When YZr₂Ni (P4mm) is calculated with MS-PBEl, the average volume per atom is 21.8 Å³/atom.

When WPd2Ag (P4/mmm) (+0.75% biaxial strain in the (001) plane) is calculated with r2SCAN, the (001) out-of-plane strain is -0.788 %.

We ran PBEsol on ZrMn₂B₄ (Imm2) (remark: doubtful: it relaxed to a cell whose proportions differ from the given one's by over 8%) and found that its net spin moment is 0.36 μB/atom.

We ran HSE06 on Co₂NbSi₃ (P4̄m2) and found that its N(E) within ~0.2 eV of EF is 0.285 states/eV per atom, its VRH shear modulus G is 88.55 GPa, its modulus of elasticity (Hill average) is 231.2 GPa, its C11 is 298.0 GPa, its C12 is 162.8 GPa and its C13 is 130.5 GPa.

We ran PBEsol on YAgSeTe (R3̄m) and found that its harmonic mean of the directional hole effective masses is 0.629 m_e.

When MnTlAl2 (I4/mmm) is calculated with PBEsol+DMFT (remark: not the ground state), the highest long-lived on-site d-electron moment in the paramagnetic (PM) phase is 3.099 μ_B and the largest instantaneous d-shell moment m_inst is 3.343 μ_B.

When SrCo₂As₂ (I4/mmm) is calculated with PBEsol, the N(E) within ~0.2 eV of EF is 0.731 states/eV per atom, the near-EF spin polarization is 30.62 % and the maximum local spin moment is 0.391 μ_B.

When BaLaCu₂Bi₂ (P3̄m1) is calculated with PBEsol, the average volume per atom is 27.4 Å³/atom.